Formula & System & Method & Remark & Result \\
\hline
amorphous ternary oxide containing indium and gallium in a mole ratio of 2 to 1 & O atom (bonded to 3 Ga; 3.65 Å from the defect) at an O vacancy (charge +2; the missing O was bonded to 3 In and 1 Ga; nearest metals In at 2.1 Å, Ga at 2.1 Å, In at 2.4 Å, In at 2.7 Å and Ga at 3.1 Å) & HSE06 on r2SCAN geometries & such values missed their lab check; a learned potential made the glass & ¹⁷O quadrupolar coupling constant C_Q 6.01 MHz \\
low-density amorphous structure of InGaZnO$_{4}$ at 5.53 grams per cubic centimetre & O atom (bonded to 1 In and 2 Ga; 3.69 Å from the defect) at an O vacancy (charge +2; the missing O was bonded to 2 In and 1 Zn; nearest metals In at 2.2 Å, In at 2.4 Å, Zn at 2.6 Å, Zn at 3.7 Å and Zn at 3.7 Å) & r2SCAN & such values missed their lab check; a learned potential made the glass & ¹⁷O quadrupolar coupling constant C_Q 5.90 MHz; EFG asymmetry parameter η 0.25 \\
amorphous In-Ga-Zn oxide (In:Ga:Zn = 3:1:1) & O atom (bonded to 2 In, 1 Ga and 1 Zn; 3.06 Å from the defect) at an O vacancy (charge +2; the missing O was bonded to 1 In and 2 Ga; nearest metals Ga at 2.0 Å, In at 2.1 Å, Ga at 2.3 Å, Zn at 2.7 Å and In at 3.4 Å) & r2SCAN & such values missed their lab check; a learned potential made the glass & ¹⁷O quadrupolar coupling constant C_Q -3.90 MHz; EFG asymmetry parameter η 0.82 \\
am-In$_{2}$O$_{3}$ & O atom (bonded to 3 In; 3.22 Å from the defect) at interstitial H (charge -1; as a hydroxyl; nearest metals In at 2.7 Å, In at 2.8 Å, In at 2.9 Å, In at 3.0 Å and In at 3.1 Å) & r2SCAN & such values missed their lab check; a learned potential made the glass; it may ionize in a larger cell; metals trap two of the electrons, and in HSE06 such forms are almost never as stable as charge +1 & ¹⁷O quadrupolar coupling constant C_Q 4.62 MHz; EFG asymmetry parameter η 0.67 \\
a-In–Ga–Zn–O with cation ratio In:Ga:Zn = 4:1:1 & O atom (bonded to 3 In; 3.63 Å from the defect) at an O vacancy (charge 0; the missing O was bonded to 4 In; nearest metals In at 1.7 Å, In at 1.9 Å, In at 2.4 Å, In at 2.7 Å and In at 3.5 Å) & HSE06 on r2SCAN geometries & such values missed their lab check; a learned potential made the glass & ¹⁷O quadrupolar coupling constant C_Q 3.47 MHz \\
a-In–Ga–Zn–O with cation ratio In:Ga:Zn = 1:3:2 & O atom (bonded to 2 Ga and 1 Zn; 3.09 Å from the defect) at an O vacancy holding one H (charge -1; as H on metal; the missing O was bonded to 1 Ga and 3 Zn; nearest metals Ga at 1.6 Å, Zn at 1.6 Å, Ga at 2.0 Å, Ga at 3.2 Å and Ga at 3.3 Å) & HSE06 on r2SCAN geometries & such values missed their lab check; a learned potential made the glass; it may ionize in a larger cell; metals trap two of the electrons, and in HSE06 such forms are almost never as stable as charge +1 & ¹⁷O quadrupolar coupling constant C_Q 4.21 MHz \\
amorphous In-Ga oxide (In:Ga = 3:1) & O atom (bonded to 1 In and 2 Ga; 1.32 Å from the defect) at interstitial H (charge -1; as a hydroxyl; nearest metals Ga at 2.5 Å, Ga at 2.5 Å, In at 2.5 Å, In at 2.6 Å and In at 2.7 Å) & r2SCAN & such values missed their lab check; a learned potential made the glass; metals trap two of the electrons, and in HSE06 such forms are almost never as stable as charge +1 & ¹⁷O quadrupolar coupling constant C_Q -3.38 MHz; EFG asymmetry parameter η 0.23 \\
a-In–Ga–Zn–O with cation ratio In:Ga:Zn = 5:1:3 & O atom (bonded to 2 In and 1 Zn at 1.94 to 2.10 Å), pristine, quenched model 3 & LAK on r2SCAN geometries & such values missed their lab check; a learned potential made the glass & ¹⁷O quadrupolar coupling constant C_Q 4.97 MHz \\
a-In–Ga–Zn–O with cation ratio In:Ga:Zn = 2:1:1 & O atom (bonded to 2 In and 2 Zn; to 2 In and 1 Zn without the defect; 3.90 Å from the defect) at interstitial H (charge -1; as a hydroxyl; nearest metals Ga at 2.4 Å, Zn at 2.5 Å, In at 2.6 Å, Zn at 2.7 Å and Ga at 3.1 Å) & r2SCAN & such values missed their lab check; a learned potential made the glass; metals trap two of the electrons, and in HSE06 such forms are almost never as stable as charge +1; includes a lasting rearrangement of the glass & ¹⁷O quadrupolar coupling constant C_Q 3.80 MHz; EFG asymmetry parameter η 0.81 \\
amorphous ternary oxide containing indium and gallium in a mole ratio of 1 to 2 & O atom (bonded to 2 In and 2 Ga at 1.89 to 2.24 Å), pristine, quenched model 2 & HSE06 on r2SCAN geometries & such values missed their lab check; a learned potential made the glass; the sign means little, as η is near 1 & ¹⁷O quadrupolar coupling constant C_Q 2.41 MHz \\
a-In–Ga–Zn–O with cation ratio In:Ga:Zn = 10:1:1 & O atom (bonded to 4 In; 2.81 Å from the defect) at interstitial H (charge -1; as H on metal; nearest metals In at 1.7 Å, In at 2.2 Å, Zn at 2.3 Å, Zn at 3.4 Å and In at 3.5 Å) & LAK on r2SCAN geometries & such values missed their lab check; a learned potential made the glass; usually not the lowest form at this charge; includes a lasting rearrangement of the glass & ¹⁷O quadrupolar coupling constant C_Q 2.14 MHz \\
a-In–Ga–Zn–O with cation ratio In:Ga:Zn = 1:1:2 & O atom (bonded to 2 In, 1 Ga and 1 Zn; to 2 In and 1 Ga without the defect; 3.46 Å from the defect) at an O vacancy (charge 0; the missing O was bonded to 1 In and 3 Zn; nearest metals In at 1.6 Å, Zn at 1.8 Å, Zn at 2.3 Å, Zn at 2.4 Å and Ga at 3.6 Å) & r2SCAN & such values missed their lab check; a learned potential made the glass & ¹⁷O quadrupolar coupling constant C_Q 4.16 MHz; EFG asymmetry parameter η 0.64 \\